r2SCAN run on orthorhombic In3Ni2Sc4Si (Cmmm) finished: ρ_calc = 5.77 g/cm³, formation energy ΔEcp relative to the most competing phases = 57 meV per atom, cohesive energy = 4.34 eV atom⁻¹, D(EF) = 0.53 per eV per atom
r2SCAN run on W2MoN5 (Cmcm) finished: ρ_calc = 9.24 g/cm³, cohesive energy = 6.01 eV atom⁻¹, D(EF) = 0.30 per eV per atom
r2SCAN run on tetragonal Al4Ge3 (I-4m2) finished: ρ_calc = 3.55 g/cm³, formation energy ΔEcp relative to the most competing phases = 70 meV per atom, cohesive energy = 3.64 eV atom⁻¹, D(EF) = 0.20 per eV per atom
r2SCAN run on Si6B7P7H36 (R3) finished: ρ_calc = 0.33 g/cm³, formation energy ΔEcp relative to the most competing phases = 38 meV per atom, cohesive energy = 3.30 eV atom⁻¹